According to HSE06@PBE, an isolated sheet of SbGaSe2Te has a theoretical energy gap of 0.37 eV.

According to DFT (PBEsol), the (110) surface of B1 yttrium(III) nitride (thickness t = 8.6 Å) has a specific surface energy of 2.48 J/m².